NbWMo$_{2}$ intermetallic (space group Immm, no. 71), (100) facet, film thickness 6.3 Å
functional: PBEsol
γ$_{surf}$: 3.73 J/m²

SrCo$_{2}$Ga$_{5}$ intermetallic (space group Immm, no. 71), (100) facet, film thickness 5.9 Å
functional: r2SCAN+rVV10
γ$_{surf}$: 1.41 J/m²

KScTi$_{2}$O$_{6}$ (potassium scandium titanium oxide) (space group C2/c, no. 15), (001) facet, film thickness 11.7 Å
functional: WC
remark: doubtful: it includes the strain energy of another functional's geometry
γ$_{surf}$: 0.75 J/m²

Ba$_{2}$YS$_{3}$ (barium yttrium sulfide) (space group C2/m, no. 12), (010) facet, film thickness 6.3 Å
functional: SevenNet-l3i5 (machine-learned potential)
γ$_{surf}$: 0.67 J/m²

RuRhAlSi (ruthenium rhodium aluminum silicide) (space group F$\bar{4}$3m, no. 216), (110) facet, film thickness 4.2 Å
functional: r2SCAN+D3(BJ)
γ$_{surf}$: 2.36 J/m²

Ga2AlAsTe3 (space group Cm), (010) surface, 8.2 Å film
functional: HSE06
γ$_{surf}$: 0.31 J/m²

NbCu$_{2}$ intermetallic (space group P6$_{3}$/mmc, no. 194), (10$\bar{1}$0) facet, film thickness 4.2 Å
functional: r2SCAN+SOC
remark: doubtful: it includes the strain energy of another functional's geometry
γ$_{surf}$: 1.94 J/m²

MnFe6Al5 (space group Cmmm), (010) surface, 12.0 Å film
functional: PBEsol
γ$_{surf}$: 2.33 J/m²

TiCoNiZn intermetallic (space group F$\bar{4}$3m, no. 216), (110) facet, film thickness 4.1 Å
functional: SevenNet-l3i5 (machine-learned potential)
γ$_{surf}$: 1.38 J/m²

LuVO$_{4}$ (lutetium vanadium oxide) (space group P2/c, no. 13), (001) facet, film thickness 5.1 Å
functional: MACE-MPA-0 (machine-learned potential)
γ$_{surf}$: 0.52 J/m²

CaMg$_{2}$Cu$_{4}$ intermetallic (space group I4/mmm, no. 139), (100) facet, film thickness 9.9 Å
functional: PBEsol
γ$_{surf}$: 1.31 J/m²

Ag2 Cd1 Si1 Te4 (space group I$\bar{4}$2m, no. 121), (100) facet, film thickness 12.5 Å
functional: r2SCAN
γ$_{surf}$: 0.45 J/m²

Cl2 Li1 O4 Sb3 (space group Amm2, no. 38), (110) facet, film thickness 3.7 Å
functional: r2SCAN+rVV10
γ$_{surf}$: 0.49 J/m²

Co$_{2}$Pt$_{2}$Cu$_{3}$ intermetallic (space group C2/m, no. 12), (001) facet, film thickness 11.9 Å
functional: HSE06
remark: doubtful: it includes the strain energy of another functional's geometry
γ$_{surf}$: 1.62 J/m²

θ-Al$_{2}$O$_{3}$, (100) facet, film thickness 11.5 Å
functional: r2SCAN
γ$_{surf}$: 0.80 J/m²
observed: Al2O3 (phase not stated): mean surface energy 0.905 J/m² (polycrystal)

C1 N3 Ti2 V2 (space group R$\bar{3}$m, no. 166), (11$\bar{2}$0) facet, film thickness 5.9 Å
functional: r2SCAN
γ$_{surf}$: 2.69 J/m²

LiAuH$_{2}$ (lithium gold hydride) (space group R$\bar{3}$m, no. 166), (11$\bar{2}$0) facet, film thickness 7.8 Å
functional: optB86b-vdW
remark: doubtful: it includes the strain energy of another functional's geometry
γ$_{surf}$: 0.51 J/m²

CsSnBi intermetallic (space group P6$_{3}$mc, no. 186), (10$\bar{1}$0) facet, film thickness 4.0 Å
functional: PET-MAD-S 1.6 (machine-learned potential)
γ$_{surf}$: 0.32 J/m²

Cd2 Hg2 S1 Te3 (space group R3m, no. 160), (11$\bar{2}$0) facet, film thickness 9.0 Å
functional: HSE06
remark: doubtful: it includes the strain energy of another functional's geometry
γ$_{surf}$: 0.13 J/m²

Zr$_{6}$C$_{5}$ (zirconium carbide) (space group C2/m, no. 12), (110) facet, film thickness 4.7 Å
functional: LDA
remark: doubtful: it includes the strain energy of another functional's geometry
γ$_{surf}$: 2.88 J/m²

TaMoO$_{4}$ (tantalum molybdenum oxide) (space group Cmmm, no. 65), (100) facet, film thickness 10.4 Å
functional: PBEsol
γ$_{surf}$: 1.07 J/m²

Ag1 F1 Pb1 Se1 (space group P4/nmm, no. 129), (100) facet, film thickness 8.2 Å
functional: HSE06
γ$_{surf}$: 0.31 J/m²

Ta$_{2}$Mo$_{5}$ intermetallic (space group R$\bar{3}$m, no. 166), (0001) facet, film thickness 12.8 Å
functional: r2SCAN+SOC
remark: doubtful: it includes the strain energy of another functional's geometry
γ$_{surf}$: 3.12 J/m²

IrPdGe (iridium palladium germanide) (space group P4/nmm, no. 129), (100) facet, film thickness 7.7 Å
functional: WC
remark: doubtful: it includes the strain energy of another functional's geometry
γ$_{surf}$: 1.63 J/m²